DFT results

crystal	case	theory	remark	result
freestanding (010)-oriented monoclinic Hf0.5Zr0.5O2 (P21/c) thin film with a thickness of 2 cation layers	Hf and Zr in alternate planes, bare	r²SCAN+rVV10	not checked against measurements; it may have no barrier to the lower form; only metastable	mean bond length of oxygen with 2 cation neighbours on the face of lower vacuum level E_vac 1.98 angstrom; average Bader charge of O bonded to 2 cations at the surface with the lower vacuum level -1.21 e; mean bond length of oxygen with 3 cation neighbours on the face of lower vacuum level E_vac 2.14 angstrom; average Bader charge of O bonded to 3 cations at the surface with the lower vacuum level -1.35 e
freestanding (100)-oriented monoclinic ZrO2 (P21/c) thin film with a thickness of 8 cation layers	bare	r²SCAN+rVV10	not checked against measurements	average bond length of 2-fold coordinated surface O 1.98 angstrom; ⟨q_Bader⟩ of surface O_2c -1.21 e; average bond length of 4-fold coordinated surface O 2.25 angstrom; ⟨q_Bader⟩ of surface O_4c -1.39 e